Computed values

| Formula | Space group | Case | Method | Remark | Result |
|---|---|---|---|---|---|
| YAB (Al<sub>3</sub>B<sub>4</sub>O<sub>12</sub>Y) | - | Ge at the B position (Ge<sub>B</sub>) (site 1 of 2), on 1 of 8 sublattice sites | r2SCAN | doubtful: differences from other cells or methods may come from unequal k-meshes, smearings or other settings | largest spin moment on one atom 0.138 μB |
| monoclinic AgMnO<sub>2</sub>(010) surface | C2/m | 8.6 Å slab | r2SCAN | not the ground state | surface energy 1.14 J/m² |
| monoclinic AuSbSn<sub>4</sub>(001) surface | C2/c | 8.8 Å slab | r2SCAN | - | density of states within about 0.2 eV of the Fermi level 0.473 states/eV per atom |
| monoclinic BRbS<sub>3</sub>(001) surface | P2<sub>1</sub>/c | 5.6 Å slab | r2SCAN | - | surface energy 0.26 J/m² |